Computed values

| compound | symmetry | case | functional | remark | result |
|---|---|---|---|---|---|
| GeSn3O8 | Pmmm | - | r2SCAN+D3(BJ) | - | E_f -1.86 eV atom⁻¹ |
| magnesium metastannate | P21/m | biaxial ε∥ = -3%, (001) plane | HSE06+D3(BJ) | without LO-TO splitting | maximum zone-center phonon frequency (no LO-TO splitting) 818 cm^-1 |
| GaSb3N3As | P3m1 | - | DFT-HSE06 | - | minimum optical phonon frequency ω_min at the Γ point (imaginary modes negative) 14.02 cm^-1 |
| ScTiAu2 | P4/mmm | - | DFT-r2SCAN | - | E_f -0.62 eV atom⁻¹ |
| GaGeO3 | P-31m | - | DFT-r2SCAN | without LO-TO splitting | maximum zone-center phonon frequency (no LO-TO splitting) 797 cm^-1 |
| In2Ga2STeSe2 | Pm | - | HSE06+D3(BJ) | - | E_f -0.57 eV atom⁻¹ |
| Al2AsSb | I-42d | - | DFT-PBEsol | - | mean atomic volume 25.9 Å3/atom |
| RbSbTe2 | R3m | - | PET-OMat-S (machine-learned potential) | - | E_f -0.52 eV atom⁻¹ |
| Sr4TeSe3 | R-3m | on the lattice of Ba4TeSe3 | DFT-r2SCAN | - | static relative permittivity 17.4 |
| Ga2CO | I-42d | - | DFT-r2SCAN | - | E_f -0.73 eV atom⁻¹ |
| MgLa2O4 | Imma | - | BEEF-vdW | - | electron band mass 0.50 m_0 |
| NaYRuH6 | F-43m | - | DFT-PBEsol | - | bulk modulus 71 GPa |
| V3B4 | Immm | - | DFT-r2SCAN | - | N(E) within ~0.2 eV of EF 0.383 states/eV per atom |
| AgAlSiSe4 | I-4 | - | RPA@r2SCAN | - | E_f -0.67 eV atom⁻¹ |
| ScAl5N6 | P31m | - | PET-OMAD-S+D3(BJ) (machine-learned potential) | - | stiffness matrix element C44 99.04 GPa; νH 0.287; longitudinal sound velocity vl (polycrystalline) 9.745 km s⁻¹; aggregate shear-wave velocity VS 5.323 km s⁻¹; θD^el 799.7 K |
| TaTiMo2 | C2/m | - | AM05 | - | N(E) within ~0.2 eV of EF 1.096 states/eV per atom; ⟨vF⟩ 4.602 10⁵ m/s |
| AlRuAs | P4/nmm | fixed MgRuAs cell | HSEsol | - | calculated energy gap 0.00 eV |
| TiAgF6 | P-1 | biaxial ε∥ = +1.5%, (001) plane | MACE-MPA-0 (machine-learned potential) | - | minimum optical phonon frequency ω_min at the Γ point (imaginary modes negative) 37.85 cm^-1 |
| rock-salt zirconium carbide | Fm-3m | - | LDA+SOC | - | calculated energy gap 0.00 eV |
| TiPt5P | P4/mmm | - | DFT-r2SCAN | - | minimum optical phonon frequency ω_min at the Γ point (imaginary modes negative) 69.18 cm^-1 |
| PtPd2 | Cmcm | - | DFT-HSE06 | - | N(E) within ~0.2 eV of EF 1.294 states/eV per atom |
| LiNbCu4 | F-43m | - | DFT-PBEsol | - | mean atomic volume 12.9 Å3/atom |
| Sn2Ge2STe3 | R3m | +3% (0001) biaxial strain, out-of-plane dimension fixed | DFT-r2SCAN | - | calculated energy gap 0.72 eV |
| Ba2ReH7 | Cm | - | DFT-r2SCAN | without LO-TO splitting | maximum zone-center phonon frequency (no LO-TO splitting) 2009 cm^-1 |
| MgNi2Al | P4/mmm | - | AM05 | - | N(E) within ~0.2 eV of EF 0.535 states/eV per atom; ⟨vF⟩ 4.917 10⁵ m/s; G_VRH 55.95 GPa; Young's modulus E in the Hill approximation 145.5 GPa; stiffness matrix element C11 162.5 GPa; stiffness matrix element C12 100.6 GPa |
| AgCu4Sn | F-43m | - | MACE-MPA-0 (machine-learned potential) | without LO-TO splitting | maximum zone-center phonon frequency (no LO-TO splitting) 278 cm^-1 |
| ZrHfZn4 | F-43m | - | r2SCAN+rVV10 | - | E_f -0.30 eV atom⁻¹ |
| CdSiN2 | I-42d | -2.25% biaxial strain in the (001) plane | DFT-r2SCAN | - | mean atomic volume 11.6 Å3/atom |
| AlGa2P2Sb | Cm | +2% biaxial strain in the (100) plane | DFT-r2SCAN | - | unit-cell edge length a 13.26 Å; lattice constant b 4.099 Å; lattice parameter c 5.800 Å; crystallographic density Dx 4.099 g/cc; average nearest-neighbor distance 2.425 Å; shortest Sb–neighbor distance in the first coordination shell 2.622 Å |
| MoCu4 | I4/m | - | DFT-PBEsol | - | N(E) within ~0.2 eV of EF 0.886 states/eV per atom; ħω_p (directional average) 3.154 eV; in-plane Drude plasma frequency 3.036 eV; ħω_p,c 3.379 eV; mean ρ0 × λ over crystal directions 11.86 10⁻¹⁶ Ω m²; ab-plane ρ × λ 12.40 10⁻¹⁶ Ω m² |
| WTiSi3C5 | P3m1 | - | SevenNet-l3i5 (machine-learned potential) | - | stiffness matrix element C44 34.19 GPa; νH 0.352; longitudinal sound velocity vl (polycrystalline) 7.201 km s⁻¹; aggregate shear-wave velocity VS 3.437 km s⁻¹; θD^el 509.7 K |
| HfTiMnCo | P4mm | - | DFT-HSE06 | - | mean atomic volume 14.2 Å3/atom |